Computed values

hybrid DFT (HSE06) run on monoclinic hafnium oxide, Ir dopant on a Hf site, spin state with total moment 0 μB for defect charge -1 and 1 μB for defect charge -2 (remark: a lower electronic state was found; one charge is never the lowest (negative U); the host also self-traps holes; such energies were too low in their lab check) finished: vertical luminescence energy for valence-band hole capture, initial defect charge -2 = 1.56 eV